DFT results

crystal & symmetry & system & method & remark & result \\
\hline
RuIr2Zn9 & I4/mmm & - & DFT-r2SCAN & - & bulk modulus B0 164 GPa \\
CuOsO4 & Cmmm & - & DFT-HSE06 & - & total magnetic moment per atom 0.0 Bohr magnetons per atom \\
Sr3ScAlN4 & Pnna & neutral missing nitrogen atom, N-rich regime & r²SCAN+rVV10 & - & defect formation enthalpy ΔHf 3.7 eV \\
WAlGe & Fdd2 & - & DFT-r2SCAN & - & average volume per atom 15 Å³/atom \\
RaSrSi2N4 & P2_1/c & - & DFT-HSE06 & - & calculated bandgap energy 3.7 eV \\
Ba2La8Al2Sb2O3 & P4/mmm & - & r²SCAN+rVV10 & - & specific surface energy of the easiest face in its most favourable termination 0.47 J m⁻²; work function of the most stable termination of the lowest-energy surface 1.92 eV \\
RbNaTeO3 & P2_1/c & - & r²SCAN+rVV10 & - & effective mass of electrons 1.03 m_e \\
Mg5InSb4 & Cm & hydrogen interstitial & DFT-r2SCAN & - & net cell magnetic moment change ΔM for one added H atom 0.00 μ_B \\
LiCu3Ti2O6 & C2/m & - & vdW-DF-cx & - & calculated bandgap energy 1.3 eV \\
La16SmIr15O48 & P-1 & (101) surface & DFT-r2SCAN & may be polar & E_surf 1.4 J m⁻² \\
Cu3Cd2Zn2Al3Te8Se2 & P1 & - & DFT-r2SCAN & - & bulk modulus B0 53 GPa \\
Ta3CrC4 & Pm-3m & - & DFT-PBEsol & - & rigidity modulus 215 GPa; tensile modulus 528 GPa \\
(01-15) Li12Ge2S5 surface & R-3m & - & DFT-r2SCAN & may be polar & E_surf 0.7 J m⁻² \\
Sc2Cr3O12 & Pbcn & - & r²SCAN+rVV10 & - & average volume per atom 16 Å³/atom \\
Cs2Li5Sb2 & P-3m1 & - & r²SCAN+rVV10 & - & mass per unit volume 3.16 g cm⁻³; E_hull (compound itself excluded from the hull) 52 meV atom⁻¹; E_coh per atom 2.28 eV atom⁻¹; density of states at the Fermi energy 0.16 per eV per atom \\
Zn3SiAs2S2 & P-4m2 & - & DFT-r2SCAN & - & mass per unit volume 4.43 g cm⁻³; E_hull (compound itself excluded from the hull) 32 meV atom⁻¹; E_coh per atom 3.19 eV atom⁻¹ \\